Simulation summary

- Sn-doped InAlP₂ (P-4m2, 1.4×10²¹ cm⁻³, 12.5% of Al sites substituted), atomically ordered alloy, regular array of charge-neutral dopants, local symmetry -42m, undoped lattice constants from r2SCAN: r2SCAN (remark: not checked against measurements) mean Sn nearest-neighbour bond length 2.600 Å, Sn offset from the regular lattice position 0.00 Å, magnetic moment per dopant atom 0.84 μB, average first-shell distance around the replaced atom in the undoped lattice 2.389 Å